Computed values

Formula; Space group; System; Functional; Result
rubidium nickel hydride (RbNiH); Cmcm, #63; -; DFT (LDA); "density of states within about 0.2 eV of the Fermi level 0.464 states/eV per atom; spin polarisation near the Fermi level -28.97 %; largest spin moment on one atom 0.132 μB"
IrPt2Ag; Pmmm; -; DFT-HSE06; "density of states within about 0.2 eV of the Fermi level 0.748 states/eV per atom; mean Fermi velocity 3.882 10⁵ m/s; shear modulus (Hill average) 79.90 GPa; Young's modulus (Hill average) 214.7 GPa; Poisson's ratio (Hill average) 0.344; longitudinal speed of sound in a polycrystal 4.230 km/s"
intermetallic TaWRu3; Cmcm, #63; -; DFT-r2SCAN; density of states within about 0.2 eV of the Fermi level 0.640 states/eV per atom
intermetallic IrCu2Al4; Cmmm, #65; -; DFT-HSE06; density of states within about 0.2 eV of the Fermi level 0.200 states/eV per atom
intermetallic Ag2ZnGa2; P-3m1, #164; -; r2SCAN+D3(BJ)-ATM+SOC; density of states within about 0.2 eV of the Fermi level 0.196 states/eV per atom
Ga3NAs2; P3m1, #156; -; DFT-PBEsol; "density of states within about 0.2 eV of the Fermi level 0.098 states/eV per atom; Drude plasma energy (mean over directions) 1.646 eV; Drude plasma energy (in the basal plane) 1.823 eV; Drude plasma energy (along c) 1.219 eV; resistivity times mean free path, ρλ (mean over directions) 83.34 10⁻¹⁶ Ω m²; resistivity times mean free path, ρλ (in the basal plane) 69.94 10⁻¹⁶ Ω m²"
Sn2CGe; P63mc; -; DFT-HSE06; density of states within about 0.2 eV of the Fermi level 0.122 states/eV per atom
scandium cadmium carbide (Sc2Cd2C); R-3m, #166; -; DFT-PBEsol; "density of states within about 0.2 eV of the Fermi level 0.594 states/eV per atom; shear modulus (Hill average) 34.49 GPa; Young's modulus (Hill average) 89.53 GPa; elastic constant C11 135.2 GPa; elastic constant C12 55.90 GPa; elastic constant C13 40.03 GPa"
intermetallic HfNi4Ga; Cmmm, #65; -; r2SCAN+SOC; density of states within about 0.2 eV of the Fermi level 0.625 states/eV per atom
TaS2 (tantalum(IV) sulfide); R-3m, #166; -; r2SCAN+rVV10; "density of states within about 0.2 eV of the Fermi level 0.511 states/eV per atom; mean Fermi velocity 5.223 10⁵ m/s"
intermetallic Ru2AlNi; Pmm2, #25; -; DFT (LDA); "density of states within about 0.2 eV of the Fermi level 0.661 states/eV per atom; mean Fermi velocity 3.280 10⁵ m/s"
intermetallic MoCu2Ni; P4/mmm, #123; in the unit cell of MoRu2Ni; DFT (LDA); "density of states within about 0.2 eV of the Fermi level 1.594 states/eV per atom; mean Fermi velocity 1.952 10⁵ m/s; spin polarisation near the Fermi level -13.10 %; largest spin moment on one atom 0.880 μB"